Computed values

At the transition-state theory on r2SCAN+rVV10 level, the reaction [C4H9S]* + MoCl5 → Cl* + [C4H9S]MoCl4 at a full inhibitor layer of butanethiol (bound by BuSH → C4H9S* + H*; 3.6 per nm²) on clean CoSi2(111) terminated by a Si-Co-Si trilayer (1.10 nm² periodic slab, gas held at 10 Pa) (remark: not checked against measurements; each molecule is taken to wait as the bound ion; with estimated vibrations) shows a log10 of the reactive sticking coefficient at 400 °C of -6.5.